Simulation summary

Crystal	Symmetry	System	Theory	Remark	Result	experimental value
CsCuS	Cmcm	-	DFT-PBEsol	-	B_0 18 GPa	-
intermetallic Y2HfGa2	P4/mbm	(100) slab, 7.3 Å thick layer	DFT-PBEsol	-	specific surface energy 1.71 J/m²	-
SiC	Cm	(010) slab, 7.4 Å thick layer	WC	doubtful: it includes the strain energy of another functional's geometry	specific surface energy 1.38 J/m²	SiC (hexagonal, P63mc): mean surface energy 3 J/m²
iron oxide Fe3O4	Amm2	-	v2-sregTM	-	D(E) averaged from about 0.4 eV below to about 0.4 eV above E_F 0.394 states/eV per atom; maximum atom-resolved spin moment 3.722 Bohr magnetons	Fe3O4 (Fd-3m): ordered moment 3.6 μB (single crystal, for Fe, 298 K, B (octahedral) site, possibly 1.2% Ti, room temperature uncertain)
CaRh6Ge3Sb	P-6m2	neutral boron interstitial, pure-element reservoirs, 33-atom supercell	mBEEF	doubtful: it includes the strain energy of another functional's geometry	formation enthalpy 1.14 eV	-
ordered Ba0.5Sr0.5SeO3	R-3	-	HSEsol	-	calculated largest spacing between adjacent energy levels near the Fermi level 5.647 eV; calculated occupied-unoccupied gap 5.647 eV	-
intermetallic Hf6ZnSn2	-	thin (10-10)-oriented layer, ~13 Å thick, indexed on the ordered crystal's axes, outermost Sn replaced by In	DFT-r2SCAN	doubtful: the average over energy may be far from the value at the Fermi level itself, and can even change the other way	D(E) averaged from about 0.2 eV below to about 0.2 eV above E_F 1.141 states/eV per atom	-
intermetallic LaZr2Ir2	I4/mmm	(100) slab, 6.8 Å thick layer	BEEF-vdW	doubtful: it includes the strain energy of another functional's geometry	specific surface energy 1.62 J/m²	-
Sc2ZrN3	P-3m1	-	PET-MAD-S 1.6 (machine-learned potential)	without LO-TO splitting	highest phonon wavenumber at q = 0 (without LO–TO splitting) 581 cm-1	-
BaBAsO5	P3121	neutral B interstitial, 24-atom cell	WC	-	total spin magnetic moment of the cell 1 Bohr magnetons; maximum atom-resolved spin moment 0.343 Bohr magnetons	-
zirconium tantalum molybdenum carbide Zr2Ta2MoC5	Cm	phosphorus replacing carbon (next to 6 Ta), 1 in every 15 substituted	PBEsol+DMFT	-	largest screened d-shell local moment in the paramagnetic phase 0.174 Bohr magnetons; largest unscreened (instantaneous) d-shell local moment 1.754 Bohr magnetons	-
Mg3N2	Ia-3	-	HISS	-	calculated largest spacing between adjacent energy levels near the Fermi level 3.670 eV; calculated occupied-unoccupied gap 3.670 eV	band gap 2.8 eV (anti-bixbyite)